Calculated properties

r2SCAN with spin–orbit coupling run on Y₂MgF₈ in C2/m, conduction-band electrons finished: S at carrier concentration 1e+18 cm⁻³ and T = 900 K = -768 μV/K, S at carrier concentration 1e+19 cm⁻³ and T = 900 K = -570 μV/K, S at carrier concentration 1e+20 cm⁻³ and T = 900 K = -375 μV/K, S at carrier concentration 1e+21 cm⁻³ and T = 900 K = -203 μV/K
r2SCAN run on BeSiAsP in Cc (remark: signs depend on the cell's orientation) finished: ionic contribution to the Pockels coefficient r23 = 0.27 pm/V, ionic contribution to the Pockels coefficient r13 = -0.27 pm/V, ionic contribution to the Pockels coefficient r42 = 0.30 pm/V, ionic contribution to the Pockels coefficient r51 = -0.31 pm/V, ionic contribution to the Pockels coefficient r11 = 0.09 pm/V, ionic contribution to the Pockels coefficient r53 = 0.09 pm/V